First-principles data

| Crystal | Symmetry | Functional | Result |
|---|---|---|---|
| AgAuNiIn | P3m1 | PBEsol | elastic constant C13 111.5 GPa; elastic constant C33 205.7 GPa; elastic constant C44 43.86 GPa; Poisson's ratio (Hill average) 0.393; longitudinal speed of sound in a polycrystal 3.682 km/s; transverse speed of sound in a polycrystal 1.548 km/s |
| Nb3VTe8 | P-6m2 | rVV10 | elastic constant C13 18.63 GPa; elastic constant C33 51.30 GPa; elastic constant C44 13.83 GPa; largest spin moment on one atom 1.104 μB; Poisson's ratio (Hill average) 0.264 |